Simulation summary

Ba2Sb2O7 in Imma, orthorhombic by TM -> volume per atom 14.8 Å³ per atom